Computed values

[DFT (r2SCAN)] Heusler Co2FeSn: volume = 13.2 Å³/atom
[the learned potential PET-MAD, at its own relaxed structure and not DFT's] Sc2 Se3 (P3_112, no. 151): volume in a learned potential, at its own relaxed structure = 24.11 Å³ per atom, formation energy in a learned potential, at its own relaxed structures = -1.939 eV per atom, energy above rivals in a learned potential, at its own relaxed structures = 40 meV per atom
[DFT (r2SCAN)] Al2 Ca1 Fe1 (Cmcm, no. 63): largest atomic moment = 2.35 μB, magnetisation = 0.32 T, size of the spin polarisation at Fermi level = 16 %, lead of parallel spins over the best other order = 5 meV per magnetic atom
[DFT (r2SCAN)] Be1 Co2 Ti1 (R-3m, no. 166): bulk modulus = 165 GPa
[DFT (r2SCAN)] Co2 N5 Ta1 Zr2 (P-1, no. 2): density = 7.77 g/cm³, cohesive energy = 6.32 eV/atom, states at Fermi level = 0.09 per eV per atom
[r2SCAN+rVV10] Al1 Mg1 S5 Sc1 Zn1 (11-20) (P3m1, no. 156): surface energy = 0.82 J/m2
[DFT (r2SCAN)] Mg3 N1 Sb1 (P6_3/mmc, no. 194): magnetic moment = 0.03 μB/atom
[r2SCAN+U] Fe1 O6 Si2 Sr1 (P-1, no. 2): volume = 11.8 Å³/atom
[DFT (r2SCAN)] Cl1 Cs1 O4 (I4/mmm, no. 139): shear modulus = 4 GPa, Young's modulus = 10 GPa
[DFT (r2SCAN)] Al2 Fe1 Ir3 (P-3m1, no. 164): density = 14.10 g/cm³, cohesive energy = 6.29 eV/atom, states at Fermi level = 0.23 per eV per atom
[DFT (r2SCAN)] O3 Sr1 Zr1 (P2_1/c, no. 14): energy above competing phases = 123 meV/atom
[DFT (r2SCAN)] B2 Mo3 (P4/mbm, no. 127): magnetic moment = 0.00 μB/atom